First-principles data

monoclinic HfSnS2Se2 in P2/m by r²SCAN+rVV10 → bulk modulus K 34 GPa
rhombohedral GeSi3 in R3m, biaxially strained by +1% in the (0001) plane ({111} in cubic notation) by GGA-PBEsol → a-axis lattice constant 3.927 Å, c 18.90 Å
ZrMoN2 in P-6m2 by optB88-vdW → electronic density of states near the Fermi level (within about 0.4 eV) 0.448 states/eV per atom
monoclinic SiGeO4 in P2_1, (100) slab, 4.3 Å thick layer by r²SCAN → surface formation energy 0.56 J/m²